{"compound": "Sn3Ag2YSe6", "space_group": "C2/m", "method": "r²SCAN+rVV10", "E_form [eV/atom]": -0.7}
{"compound": "Ga2Mg3", "space_group": "R-3c", "method": "r²SCAN", "E_form [eV/atom]": -0.1}
{"compound": "β-CrSr2O4", "method": "r²SCAN+U", "E_form [eV/atom]": -2.8}
{"compound": "Np2NaCl8", "space_group": "C2/m", "method": "r²SCAN+U", "E_form [eV/atom]": -2.2}